Simulation summary

CuPt-ordered Ga$_{0.5}$Al$_{0.5}$As, -2.25% uniaxial strain along [0001]; DFT (LDA); volume: 22.1 Å³ per atom
pyrophanite (TiMnO$_3$), on the lattice of ZnTiO3; WC; mean electron effective mass: 1.86 electron masses